DFT results

Ba$_{2}$PtGa (R3m) by TM => DOS near E$_{F}$ (about ±0.2 eV) 1.098 states/eV per atom
CoMo$_{3}$ (Immm) by HISS => DOS near E$_{F}$ (about ±0.2 eV) 0.478 states/eV per atom, spin polarisation in the vicinity of the Fermi level -0.58 %, maximum local spin moment 2.087 μ_B
Nb$_{2}$V$_{2}$GeSi (P4mm) by DFT (PBEsol) => DOS near E$_{F}$ (about ±0.2 eV) 0.519 states/eV per atom
HfRuCuSi2 (I-4m2), +0.75% biaxial strain in the (001) plane by r2SCAN meta-GGA => DOS near E$_{F}$ (about ±0.2 eV) 0.618 states/eV per atom, E(ε) − E(0) 1.154 meV atom⁻¹, average in-plane normal stress (+ tensile, − compressive) 1.728 GPa